First-principles data

BaIrAl2In2 [Pmc2_1, orthorhombic]
functional: r2SCAN+SOC
remark: doubtful: it includes the strain energy of another functional's geometry
energy of mixing from BaIrIn4 and BaIrAl4 in the Pmma structure: 75.47 meV/atom